Simulation summary

| Compound | Space group | Case | Functional | Remark | Result | experiment |
|---|---|---|---|---|---|---|
| PtGa2SiS6 | P-4 | - | r²SCAN+rVV10 | - | E_form -0.68 eV atom⁻¹ | - |
| Cs3MnI5 | I4/mcm | - | r²SCAN+U+rVV10 | - | E_form -1.50 eV atom⁻¹ | - |
| vanadium molybdenum germanide (V8MoGe) | P2/m | (10-3) surface | r²SCAN | - | electron work function 4.60 eV | - |
| CuPtSe2 | P2/m | - | r²SCAN+rVV10 | - | magnetic moment 0.00 μB/atom | - |
| intermetallic U4Co3Ni(100) slab | P-4m2 | - | r²SCAN | - | E_surf 1.99 J m-2 | - |
| rubidium scandium indium fluoride (Rb2ScInF6) | Fm-3m | (111) surface | r²SCAN | - | E_surf 0.06 J m-2 | - |
| tantalum niobium iron phosphide (TaNb4Fe4P4) | I4/m | (121) surface | r²SCAN | - | electron work function 4.20 eV | - |
| gallium silicide (Ga4Si) | P2/c | - | r²SCAN | - | E_form 0.02 eV atom⁻¹ | - |
| Zr7B8N3 | P-3m1 | - | r²SCAN | - | E_form -1.33 eV atom⁻¹ | - |
| La4SbO4I | P2/m | - | r²SCAN+D4 | - | E_form -3.05 eV atom⁻¹ | - |
| nickel cobalt tin oxide (NiCo2SnO6) | Pc | - | r²SCAN+U+rVV10 | - | volume per atom 9.4 Å³/atom | - |
| lanthanum monofluoride | I4/mmm | - | r²SCAN | the magnetic order is undecided | max. atomic moment 0.22 μ_B; magnetisation μ0M 0.08 T; modulus of the electron spin polarization P(EF) 34 %; energy gain of the FM state over the most stable alternative spin configuration 1 meV per magnetic atom | - |
| iron(II) iodide | C2/m | - | r²SCAN+U+rVV10 | - | ρ 5.30 g/cc; energy above the convex hull of competing phases -197 meV per atom | FeI2 (hexagonal, P-3m1): density 5.31 g/cm³ |
| calcium ruthenium indium germanide (CaRuInGe2) | P42/mmc | - | r²SCAN | - | volume per atom 20.1 Å³/atom | - |
| calcium zinc oxide (CaZn2O3) | Cmc21 | - | PET-MAD, harmonic, on a structure that the potential relaxed and DFT didn't | - | lowest Γ-point optical phonon frequency from a machine-learned potential (negative if imaginary) 105 cm⁻¹; maximum phonon frequency at Γ from a machine-learned interatomic potential (no NAC) 557 cm⁻¹; minimum phonon frequency over cell-doubling q-points with a machine-learned interatomic potential (negative values denote imaginary frequencies) 48 cm⁻¹; largest imaginary phonon frequency from a machine-learning potential (given as negative, 0 if none) 0 cm⁻¹; upper limit of the phonon spectrum predicted by an ML potential 591 cm⁻¹; average phonon frequency from a machine-learning interatomic potential 308 cm⁻¹ | - |
| scandium zinc gallium carbide (Sc6ZnGaC2) | Fm-3m | - | r²SCAN | - | ρ 3.96 g/cc; energy above the convex hull of competing phases 15 meV per atom; cohesion energy 5.01 eV atom⁻¹; total DOS at the Fermi energy 0.91 per eV per atom | - |
| Heusler Cu2HfAl | - | - | r²SCAN | - | incompressibility 149 GPa | - |
| scandium tin nitride (Sc2Sn3N4) | P-3m1 | - | r²SCAN+rVV10 | - | volume per atom 17.5 Å³/atom | - |
| titanium iron carbide (Ti6FeC7) | R-3 | - | r²SCAN | - | G-modulus 187 GPa; Young's modulus 452 GPa | - |
| FeTa3O6F6 | P21/c | - | r²SCAN+U+rVV10 | - | ρ 6.11 g/cc | - |
| intermetallic Co4Ni4Pd | Cmcm | - | r²SCAN | - | ρ 9.55 g/cc; energy above the convex hull of competing phases 42 meV per atom; cohesion energy 4.61 eV atom⁻¹; total DOS at the Fermi energy 0.62 per eV per atom | - |
| germanium | P21 | - | r²SCAN | - | E_form 0.18 eV atom⁻¹ | - |
| nickel palladium boride (Ni3Pd6B) | P-3 | - | a learned potential, on a structure that the potential relaxed and DFT didn't | - | mean atomic volume of the structure optimised with a machine-learned potential and not with DFT 12.85 Å³/atom; MLIP formation energy (MLIP-relaxed structure, no DFT relaxation) -0.099 eV atom⁻¹; energy relative to competing phases from a machine-learning potential, on a geometry optimized with the potential but not with DFT 44 meV per atom | - |
| lanthanum aluminum zirconium oxide (LaAlZrO5) | C2/c | - | r²SCAN | - | E_form -3.60 eV atom⁻¹ | - |